Computed values

Al2SbAs in P-4m2, interstitial Pd, an ordered alloy; HSE06 hybrid DFT; closest palladium–aluminum distance, charge state +1: 2.64 angstrom; closest palladium–aluminum distance, charge state 0: 2.50 angstrom
wurtzite ZnS with 8.33% Cd on the cation sublattice, fully relaxed, one Zn44Cd4S48 SQS, uniform switching through the layered hexagonal (P6_3/mmc) structure; r²SCAN+rVV10; cell volume per cation at the saddle point: 39.77 Å³; axial ratio c/a of the saddle-point configuration: 1.466; computed band gap Eg (at the transition state): 1.86 eV
gas-phase dissociative ionization e⁻ + La(NH2)(OiPr)2 → La(OiPr)2⁺ + NH2 + 2 e⁻; B2GP-PLYP-D3(BJ)//ωB97X-D3(BJ) (remark: not checked against measurements); 0 K thermochemical limit for the reaction: 8.49 eV
F/a-HfO2 at 6.7 F atoms nm⁻², Mo atom (bonded to 6 C) of intact adsorbed Mo(CO)6, adsorbed at an areal density of 0.84/nm²; r²SCAN+rVV10 (remark: one small patch, and a learned potential made the glass; the surface is metastable, as it has a lower form); smallest bonded Mo–C distance: 2.00 angstrom; maximum Mo–C bond length: 2.09 angstrom; height above the topmost non-hydrogen atom of the adsorbate-free surface: 1.7 angstrom
ZrSi2 in Cmcm, Y_Si, most favorable crystallographically distinct site, rich conditions limited only by the pure elements or spontaneous vacancies, no other intermetallics or compounds included; RPBE on r²SCAN geometries (remark: not checked against measurements); Y impurity formation energy in the Zr-rich limit, referenced to bulk Y: 1.14 eV; Y impurity formation energy in the Si-rich limit, referenced to bulk Y: 1.97 eV
bare β-Ga2O3 (010) surface, N atom (in C2H6N; bonded to 2 C, and to Ga of the surface) of reacted SiH(NMe2)3 (split into C4H12N2Si (on Ga and O), H (on Ga) and C2H6N (on Ga)), adsorbed at an areal density of 0.73/nm²; r²SCAN on r²SCAN+rVV10 geometries (remark: the surface is metastable, as it has a lower form; other products may be lower); ground-state partial charge on N from Bader analysis: -1.30 e; Q_Bader of N (final state, incl. core-hole charge): -1.20 e; extra electrons in the adsorbate's Bader volumes with the core hole relative to the ground state (overestimate of charge transfer): 0.35
chlorinated α-Al2O3(0001), with 5.1 terminal Cl and 5.1 bridging OH per nm², reaction O-H* + Zr(NMe2)4 → O-Zr(NMe2)3* + HNMe2 (first ligand exchange), 1.37 nm² cell; RPBE//r²SCAN+rVV10 (remark: not checked against measurements); reactant adsorption energy (negative if bound): 1.42 eV; ΔE_rxn from the separated reactants to the separated products, at the most favourable site found: 1.81 eV; reaction energy excluding product desorption (separated reactants to adsorbed products): 3.25 eV
Cd-substituted SiGe (F-43m, Si-site dopant fraction 6.25%, dopant concentration 1.5×10²¹ cm⁻³), ordered alloy supercell, periodic charge-neutral doping, pristine r2SCAN lattice constants, SOC not included; TASK on r²SCAN geometries (remark: the same calculation in HSE06 missed its lab check); computed bandgap shift of the undoped host with the same number of holes and a uniform compensating background: 0.070 eV; hole optical effective mass (undoped host, same hole concentration, jellium background): 0.367 m₀; unscreened plasma energy of the pristine host with as many holes and a uniform compensating background charge: 3.32 eV
SiH2I2(ads) → SiH2I(ads) + I(ads) on Si-terminated PtSi(011), axes b < a < c, at an F precoverage of 5.1 nm⁻², A = 1.58 nm²; r²SCAN+rVV10//rev-vdW-DF2 (remark: the same calculation in rev-vdW-DF2 missed its lab check on clean surfaces' barriers; the barrier may be too high, as the path starts above the reactants' lowest state; the surface itself rearranges; the layer rearranges into a higher form than its reference, and a lower one may exist); reverse reaction barrier with respect to separately adsorbed products: 1.20 eV; ETS relative to the gas-phase reactant: 0.65 eV
the aqueous conversion of [Co(C6H12NO4)(H2O)2]⁺ (distorted octahedral, quartet, ligand bound by 2 alcohol OH, 1 amine N and 1 carboxyl O, protonated at coordinated alcohol O ×2) to [Co(C6H12NO4)(H2O)3]⁺ (octahedral, quartet, ligand bound by 1 alcohol OH, 1 amine N and 1 carboxyl O, protonated at alcohol O and coordinated alcohol O), balanced by liquid water; ligand, in any protonation state: bicinate; LC-ωPBE-D3(BJ)/SMD//B3LYP-D4 with no outer waters (remark: not checked against measurements); standard-state Gibbs free energy change (25 °C): 27.3 kJ mol⁻¹
In at the Mo(110)/Si-terminated 3C-SiC(111) coincidence interface, A = 0.84 nm² per solute, coincidence lattice of 6:5 surface meshes, azimuthal rotation 19.5°, SiC strained by 2.3% and 0.2%; r2SCAN meta-GGA (remark: not checked against measurements; an idealized interface, with no sites tried inside the SiC); fracture-surface segregation energy of a solute in Mo, from a bulk substitutional site to the Mo fracture surface, negative if bound: -2.36 eV
Al(CH3)3F* dissociation into Al(CH3)2F* and CH3* on Pt(111); rev-vdW-DF2; Al-C bond length in the transition state (breaking bond): 2.90 angstrom; imaginary frequency of the transition state (magnitude, rigid slab): 94 cm-1; net Bader charge on the adsorbate in the activated complex: 1.22 e; E_ZPE(TS) − E_ZPE(IS): -0.02 eV
diffusion of the substitutional Sn–Al-vacancy pair along the Σ3 (112)[1-10] STGB of CsCl-type IrAl; r2SCAN meta-GGA (remark: not checked against measurements); energy barrier to migration along [1-10]: 3.05 eV; energy barrier to migration along [11-1]: 3.56 eV; lowest-direction migration energy relative to bulk: 0.52 eV; migration barrier in the easiest direction minus the bulk's, plus the segregation energy: -0.44 eV
CdTe in F-43m, Al on Cd's site at the Te core of the Frank partial of interstitial type, Burgers vector 1/3⟨111⟩, line along ⟨110⟩, fault plane (111), lowest core structure found, one defect per 18.5 Å of line; HSE06 on r²SCAN geometries (remark: not checked against measurements); most stable charge state at the dislocation core with the Fermi level at mid-gap: 1 e; equilibrium charge state q in the bulk for EF = E_VBM + Eg/2: 1 e
Ag in Fm-3m, interstitial Cl, most stable site, Cl next to 6 Ag, Cl taken from HCl with release of H2; PBEsol on rescaled r²SCAN geometries (remark: not checked against measurements); E_sol (no ZPE): 3.31 eV; E_sol incl. r2SCAN ZPE: 3.30 eV
amorphous In-Ga-Zn oxide (In:Ga:Zn = 1:4:1), Ga atom (bonded to 4 O at 1.81 to 1.90 Å) (the 2nd highest in coupling of 3 such), defect-free, quenched sample 6; r²SCAN with semicore states (remark: such values missed their lab check; a learned potential made the glass; the sign means little, as η is near 1); ⁷¹Ga quadrupole coupling constant (C_Q): 15.0 MHz
beta-Si3N4 (0001) surface, 6.0 NH2/nm² + 6.0 NH/nm², reaction Fe(CO)5 → Fe(CO)4* + CO (neutral ligand's displacement), surface supercell of 1.50 nm²; r²SCAN+rVV10; interatomic distance of the newly created Fe-N bond in the reaction product: 2.10 angstrom
oxygen interstitial near the heterointerface of an amorphous HfO2 film on amorphous Al2O3, 0.3 Å from interface 2 in the amorphous Al2O3 layer, with 2 Al and 1 Hf nearest neighbors at charge 0 versus 2 Al and 1 Hf at charge -2; r2SCAN meta-GGA (remark: one site in one model; a metastable level in HSE06; includes a wider rearrangement of the stack; the defect moves or rebonds away from this site; not converged with the cell's size; the same calculation in HSE06 missed its lab check); (-1/-2) charge transition level above the VBM of amorphous HfO2: 0.79 eV
a-In-Zn-O (cation ratio In:Zn = 5:1), In atom (bonded to 5 O; 3.69 Å from the defect) at an O vacancy holding one H (charge +1; as H on metal; the missing O was bonded to 3 In; nearest metals In at 1.9 Å, In at 2.0 Å, In at 2.1 Å, In at 3.6 Å and In at 3.7 Å); HSE06 on r²SCAN geometries (remark: such values missed their lab check, which had only other elements; a learned potential made the glass); nuclear quadrupole interaction constant C_Q(¹¹⁵In): 247 MHz
Al8SbAs7 in F-43m, interstitial Zn, an ordered alloy; r2SCAN meta-GGA (remark: this charge state isn't settled); Bader charge of the Zn atom in charge state +2: 0.57 e; Bader charge of the Zn atom in charge state 0: -0.22 e
Ge dangling bond backed by two Si and one Ge near the interface of SiO2 on relaxed Si0.75Ge0.25(001), 1.4 Å into the Si0.75Ge0.25 from interface 1, total charge 0, reaction: Ge• + HF → Ge-F + H; HSE06 + transition-state theory with a kT/h prefactor (remark: one path at one site in one model; the released atom ends up bonded, not free; not checked against measurements); log10 of the ZPE-corrected forward rate constant in s⁻¹ at 125 °C: -6.8; log10 of the ZPE-corrected forward rate constant in s⁻¹ at 400 °C: 1.5; log10(k_rev/s⁻¹) with zero-point energy correction at 125 °C: 0.6; log10(k_rev/s⁻¹) with zero-point energy correction at 400 °C: 5.9
a-In-Ga-O (cation ratio In:Ga = 1:2), H atom (neighbours Ga at 1.56 Å (which has 3 O), Ga at 2.06 Å (4 O); nearest O at 2.38 and 2.54 Å) at an O vacancy with one H 3.7 Å away (charge 0; as H on metal; the missing O was bonded to 3 Ga; the metals nearest to the vacant site are Ga at 1.8 Å, Ga at 1.9 Å, In at 2.7 Å, Ga at 2.9 Å and Ga at 3.8 Å); HSE06 on r²SCAN geometries (remark: not checked against measurements; a learned potential made the glass; this form is never the stable one in HSE06); one-third of the trace of the ¹H hyperfine tensor: 8.3 MHz; weakest principal hyperfine coupling to the hydrogen-1 nucleus: 7.2 MHz; intermediate-magnitude principal value of the ¹H hyperfine tensor: 7.8 MHz; ¹H HFCC (largest-magnitude principal component): 10.0 MHz
Si, Sr_Si, charge state +1, 1 unpaired electron, off-center Sr, free-carrier scattering neglected; PBEsol (partly with r²SCAN force constants) + T-matrix and Boltzmann transport (remark: the same calculation in r2SCAN missed its lab check on dopants that give free carriers; leaves out scattering by the defect's spin or reorientation; rough, as its spin state depends on the k-points; rough, as an atom is too loosely held to be harmonic; rough, as it relaxed to another structure than r2SCAN's; that move may be an artifact of one k-point; sensitive to a small gap between the defect's levels); lattice heat conductivity for 1 × 10¹⁷ defects per cubic centimetre at 300 K: 126 W/(m·K); κL at 300 K with 1 × 10¹⁸ defects/cm³: 112 W/(m·K); lattice thermal conductivity at 300 K for a defect concentration of 1 × 10¹⁹ cm⁻³: 75.1 W/(m·K); κph (T = 300 K, N_def = 1 × 10²⁰ cm⁻³): 27.4 W/(m·K)
interstitial W atom in porous organosilicate glass (SiCOH) with two methyls per three Si atoms, midgap Fermi level; DD-PBE0 on r²SCAN geometries (remark: not checked against measurements; the glass is a bond-switching model; a higher charge may be more stable; no lower charge was tried; this method may prefer other sites); most stable charge state: 1 e
Ni on a Si site at the Si-terminated NiSi2(111)/O-terminated α-quartz SiO2(0001) coincidence interface, 1 antisite/0.88 nm², 7:4 surface-cell match, twist angle 19.1°, strain in SiO2 of 2.4% and 2.4%; RPBE (remark: the same calculation in r2SCAN missed its lab check; an idealized interface, with no sites tried inside the SiO2; the partner has distorted; a lower, rearranged form isn't counted; the conductor would break within itself first; the bare oxygen-rich face may have a lower form); work-of-separation change per antisite atom, Rice–Wang, NiSi2 fracture surface (embrittling if negative): -0.61 eV
(101)-oriented alpha-cristobalite SiO2 with 4.9 Q3 Si-OH surface sites per nm², band of the rock of CH3 bonded to N (mixed with the bend of NH bonded to C and Hf; the lower in wavenumber of 2 such; one mode per cell) at the reacting site after the step O-HfCl3* + MeNH2 → O-HfCl2(NHMe)* + HCl (earlier: HfCl4 binds at O-H and loses Cl as HCl), simulation cell of 1.6 nm²; r²SCAN+rVV10 (remark: the product may have lower forms); relative contribution of the named vibration to the band: 59 %
bare (10-10) facet of hexagonal wurtzite ZnO, S atom (in C2H5S; bonded to C, and to Zn of the surface; accepting an H bond from O) of reacted EtSH (split into C2H5S (on Zn) and H (on O)), adsorbed at an areal density of 0.75/nm²; r²SCAN+rVV10 (remark: other products may be lower); S-C bond distance: 1.83 angstrom; sulfur–zinc bond distance to the surface: 2.26 angstrom; H-bond distance as acceptor, measured to the H on the donor O: 2.05 angstrom; height above the topmost non-hydrogen atom of the adsorbate-free surface: 2.0 angstrom
hexagonal La2O3 in P-3m1, Sn on La's site, charge -2, spin 1/2, about C1 symmetry, nucleus: O with 5 La at 2.40 to 2.83 Å, 3.41 Å from the atom with the most spin; r²SCAN on HSE06 geometries (remark: this charge is never the stable one; in a test radical the isotropic part was over 25% off the all-electron value); ¹⁷O A_iso: -8.95 MHz; uniaxial hyperfine constant b of the oxygen-17 nucleus (A∥ = a + 2b): -2.33 MHz
(110)-oriented molybdenum with 7.2 × 10¹⁴ bromine atoms/cm² added to its bare surface, recoil ejection of MoBr from the surface, whole MoBr group kicked away from the surface along its normal, ligands shared with neighbours included, 10 Mo-Mo, 1 Mo-Br and 2 Br-Mo surface bonds, Mo 2.07 Å below the topmost atom, 0.84 nm² slab cell at 0 K, single trajectory, 11.04 eV recoil; r²SCAN molecular dynamics; perpendicular kinetic energy E⊥ of MoBr at 164.98 fs: 1.33 eV; perpendicular kinetic energy E⊥ of MoBr at 207.86 fs: 0.81 eV; perpendicular kinetic energy E⊥ of MoBr at 269.58 fs: 0.49 eV; perpendicular kinetic energy E⊥ of MoBr at 364.18 fs: 0.09 eV
AlSb in F-43m, lattice Al atom given an initial recoil energy, [1 1 0.17] knock-on in a 144-atom cell at 0 K, 4-fold coordinated by Sb, launched 28° from the vector to a bonded neighbour, initial line of flight passing 0.5 Å from the Al atom 4.3 Å ahead; r²SCAN molecular dynamics; maximum kinetic energy of any atom other than the PKA at a recoil energy of 17.2 eV: 3.1 eV
GaN, v_N-In_Ga complex, charge +2, spin 1/2, about Cs symmetry, nucleus: Ga with 4 N at 1.92 to 2.01 Å, 5.19 Å from the atom with the most spin; HSE06 hybrid DFT (remark: rough, as it's sensitive to the k-mesh; the isotropic part lacks core polarization); ⁶⁹Ga principal hyperfine coupling constant (smallest in magnitude): 15.9 MHz; intermediate-magnitude principal value of the ⁶⁹Ga hyperfine tensor: 16.1 MHz; gallium-69 hyperfine parameter along the principal axis of strongest coupling: 20.7 MHz
amorphous InGaZnO4 generated with a cooling rate of 270 K/ps, O atom (of a hydroxyl; neighbours In at 2.10 Å (which has 5 O), Zn at 2.14 Å (4 O), Zn at 2.23 Å (4 O); H at 0.975 Å; 0.97 Å from the defect) at interstitial H (charge +1; as a hydroxyl; nearest metals Zn at 2.3 Å, Zn at 2.6 Å, In at 2.7 Å, Ga at 2.7 Å and Zn at 2.7 Å); HSE06 ΔSCF on r²SCAN geometries (remark: a learned potential made the glass; without the cell's charged background, about 0.2 eV higher per unit of positive charge); O 1s core-level binding energy shift relative to the O average in the defect-free film: 1.54 eV